Simulation summary

According to rev-vdW-DF2, InGa2Sb3As6 [P3m1] has a cell volume per atom of 29 Å3/atom. At the HSE06+D3(BJ) level, C9H5N [P-1] (at 3 GPa) (remark: doubtful: the cell isn't fully relaxed) shows an electron band mass of 2.52 mₑ. At the DFT-PBEsol level, wolframite-type gallium tantalate [P2/c] (biaxially strained by +3% in the (001) plane) shows an electron band mass of 0.91 mₑ. According to DFT-HSE06, an ultrathin sheet of HfZrTaS6 (strained -1.2% along both in-plane axes) has a calculated Eg of 0.0 eV. At the rev-vdW-DF2 level, triclinic Te2O3F2 [P-1] shows an onset of the high-absorption region (α ≥ 10/μm) of 3.531 eV, a spectral reflectance at 589 nm of 16.83 %, an optical constant n at 589 nm of 2.391, a k at 589 nm of 0.000, an optical constant n at 193 nm of 2.127 and a k at 193 nm of 1.469. According to DFT-r2SCAN, monoclinic MgAg2SiOSe3 [Cm] has a formation energy of -0.9 eV atom⁻¹. According to DFT (LDA), monoclinic TaNbC2 [C2/m] (R-3m site ordering) has a calculated Eg of 0.0 eV. At the DFT-PBEsol level, trigonal HfNbCPb [P-3m1] shows an electronic density of states near the Fermi level (within about 0.2 eV) of 0.414 states/eV per atom. At the rigid-ion Morse (force field) level, Al2Ti2O7 [C2/c] shows a cell volume per atom of 12 Å3/atom. At the GLLB-SC level, monoclinic CdHgZn2Te4 [Pm] (biaxially strained by +1.2% in the (001) plane) shows an electron band mass of 0.05 mₑ. At the DFT-r2SCAN level, cubic VCd3 [Pm-3m] (under uniaxial strain of -1.5% in the [110] direction, other dimensions fixed) (remark: not the ground state) shows a magnetic moment per atom of 0.7 μB per atom. According to vdW-DF-cx, TiNiAgAl [F-43m] has a cell volume per atom of 14 Å3/atom. At the DFT-r2SCAN level, monoclinic sodium bismuth titanate [C2/m] shows a speed of sound (shear waves, polycrystal) of 2.922 km/s and a θD^el of 390.2 K. At the DFT-HSE06 level, SrNiGa6 [P4/mmm] shows a formation energy of -0.4 eV atom⁻¹. According to GW (G₀W₀@HSE06), Cs2Hg2Br2I3Cl [Pm] (-1.6% uniaxial strain along [001]) has a calculated Eg of 4.3 eV. According to DFT-HSE06, orthorhombic SrSc2S3O [Cmc2_1] (biaxially strained by +1.5% in the (001) plane) has a maximum first-shell Sr–neighbour separation r_max of 3.239 Å and an out-of-plane strain normal to (001) of -0.878 %. At the DFT-PBEsol level, monoclinic Fe2Co7Pt3 [Cm] (biaxially strained by -2% in the (001) plane) shows a cell volume per atom of 12 Å3/atom. According to PBEsol+SOC, monoclinic FeMnS3 [P2_1/m] has a magnetic moment per atom of 0.7 μB per atom. According to MACE-MPA-0 (machine-learned potential), rhombohedral CoIrGeSi3 [R3m] has an elastic stiffness coefficient c44 of 43.51 GPa, a Poisson's ratio from the Hill-averaged bulk and shear moduli of 0.404, a vL (polycrystal) of 5.296 km/s, a speed of sound (shear waves, polycrystal) of 2.123 km/s and a θD^el of 291.7 K. At the PET-OMat-S (machine-learned potential) level, orthorhombic In7GaP2As6 [Pmm2] (biaxially strained by +1% in the (001) plane) shows an elastic strain energy of 1.289 meV atom⁻¹ and an avg. in-plane stress (+ = tension) of 0.730 GPa. According to DFT-r2SCAN, orthorhombic MgHgSi2As4 [Aem2] (remark: doubtful: it includes the strain energy of another functional's geometry) has a formation energy of -0.2 eV atom⁻¹. At the B1WC level, monoclinic SrAg2GeS3Se [P2_1] shows a calculated Eg (direct) of 1.281 eV. At the r2SCAN+rVV10 level, Sn4H8N2S2 [C2/c] shows a cell parameter a of 14.27 Å, a unit cell dimension b of 5.547 Å, a c-axis length of 13.35 Å, a D_calc of 3.659 g cm⁻³, a ⟨dNN⟩ of 1.769 Å and an angle β between the conventional lattice vectors a and c of 98.88 degrees. According to DFT-PBEsol, cubic TaRu3 [Pm-3m] has an electronic density of states near the Fermi level (within about 0.2 eV) of 1.099 states/eV per atom, an average Fermi velocity of 4.889 10⁵ m/s, an isotropic shear modulus μ (Hill approximation) of 143.1 GPa, a VRH Young's modulus of 370.9 GPa, an elastic stiffness coefficient c11 of 429.1 GPa and an elastic stiffness coefficient c12 of 240.5 GPa. At the DFT-PBEsol level, orthorhombic AlWN3 [Pmc2_1] (remark: doubtful) shows a unit cell dimension b of 7.280 Å. At the v2-sregTM level, rhombohedral Co3PO8 [R-3m] (under an applied pressure of 20 GPa) shows a magnetic moment per atom of 0.2 μB per atom. At the r2SCAN+rVV10 level, orthorhombic Y4As3Bi [Cmmm] shows a calculated Eg of 0.0 eV. At the DFT-PBEsol level, monoclinic CuHgScTe3 [Cm] shows a formation energy of -0.4 eV atom⁻¹. According to DFT-r2SCAN, tetragonal LiAg2PSe4 [I-4] (fixed LiAg2SbSe4 cell) has a ⟨dNN⟩ of 2.427 Å and a mean distance d_avg of the 4 nearest atoms from the P site of 2.252 Å. According to DFT-PBEsol, Rb2MnBr4 [Fmmm] (-1% uniaxial strain along [001]) has a magnetic moment per atom of 0.0 μB per atom. According to SevenNet-0 (machine-learned potential), Mn3PO7 [R3m] (remark: without LO-TO splitting) has a top zone-centre optical mode of 927 cm⁻¹. At the DFT-HSE06 level, cubic double perovskite Ba2UZnO6 shows a calculated Eg (direct) of 3.632 eV.